Calculations on Ga5InAs6 (P3m1) with DFT-PBEsol yield a mean atomic volume of 23.6 Å3/atom.